DFT results

r2SCAN meta-GGA predicts that tetragonal ordered Sn₀.₅Ge₀.₅O₂ (space group I4₁md) (remark: without LO-TO splitting) has a maximum zone-center phonon frequency (no LO-TO splitting) of 831 cm^-1.